{"compound": "VZnAl2", "space_group": "I-4m2", "method": "MS2", "remark": "doubtful: it includes the strain energy of another functional's geometry", "enthalpy of formation [eV atom⁻¹]": -0.2}
{"compound": "Hg4SrAs2", "space_group": "R-3m", "method": "r2SCAN meta-GGA", "enthalpy of formation [eV atom⁻¹]": -0.2}
{"compound": "Ti3Nb3Si2", "space_group": "Pmm2", "system": "1 + 1 superlattice", "method": "r2SCAN meta-GGA", "D_calc [g/cc]": 6.169, "mean nearest-neighbor separation [angstrom]": 2.677, "lattice constant a [angstrom]": 4.531, "b-axis length [angstrom]": 5.382, "unit-cell parameter c [angstrom]": 5.282, "mean Ti–neighbor distance (12 nearest neighbors) [angstrom]": 2.854}
{"compound": "In2 Ni1 Pd1 Pt2 Y2", "space_group": "P3m1", "system": "(2+2) SL", "method": "DFT (PBEsol)", "density of electronic states g(E) within roughly 0.4 eV on either side of the Fermi level [states/eV per atom]": 0.570}
{"compound": "Ni4CuAu", "space_group": "P-3m1", "system": "1 + 1 superlattice", "method": "EAM (force field)", "compression modulus [GPa]": 136}
{"compound": "Ag2Au2SnGeO4", "space_group": "P-1", "system": "2 + 2 superlattice", "method": "DFT (PBEsol)", "remark": "doubtful", "reciprocal of the direction-averaged inverse hole effective mass [m0]": 0.415}
{"compound": "Co8 Pt1 Rh1", "space_group": "P2_1/m", "system": "(2+2) SL", "method": "DFT (PBEsol)", "mean Rh–neighbor distance (12 nearest neighbors) [angstrom]": 2.523, "mean Pt–neighbor distance (12 nearest neighbors) [angstrom]": 2.544}
{"compound": "Al2 As1 In1 N1 P1", "space_group": "Pc", "system": "(2+2) SL", "method": "HSE06 hybrid DFT", "calculated E_gap [eV]": 0.4}